First-principles data

GaSe, two-dimensional crystal, bilayer, one layer rotated by 180°, Se over deeper-lying Se by LDA -> conduction band minimum below the vacuum level 4.20 eV